With HSE06, we obtain for the Sb(Si) defect in tetragonal HfRh4Zn2Si (P4/mmm, no. 123) (1 out of 4) a substitution energy E_sub of 1.29 eV.
Calculations on the Ge(O) defect in CaO (x_Ge = 6.25%) with TM yield a net μ_spin per cell of 2 μ_B and a largest atomic spin magnetic moment of 0.699 μ_B.
With r2SCAN, we obtain for orthorhombic CaCuP2 (Cmcm, no. 63) a formation energy from the elements of -0.67 eV per atom.
With PET-OMat-S (machine-learned potential), we obtain for Mn2Fe3 (C2/m) a lowest optical phonon frequency at Γ (imaginary shown as negative) of 137.1 cm^-1.
Calculations on the Ta(Hf) defect (next to 2 C and 1 N) in orthorhombic Hf4CN (Cmmm, no. 65) (1 out of 16) with mBEEF yield a N(E) within ~0.4 eV of EF of 0.447 states/eV per atom.
Calculations on the Vac(Zn) (q = 0) defect (site 6 of 6) in rhombohedral ordered Hg0.25Zn0.75S (R3m, no. 160) (supercell of 48 atoms) with PBEsol (remark: doubtful: the moment doesn't fit the electron count, so bands are partly filled on this k-mesh) yield a net μ_spin per cell of 0.743 μ_B and a largest atomic spin magnetic moment of 0.079 μ_B.
Calculations on monoclinic ordered Mg0.125Cd0.125Hg0.5Zn0.25Te (Cm, no. 8) with PBEsol yield a formation energy from the elements of -0.30 eV per atom.
Calculations on trigonal RbCdIrCl6 (P312, no. 149) with PBEsol (remark: without LO-TO splitting) yield a highest-frequency Γ mode without LO–TO splitting of 328 cm^-1.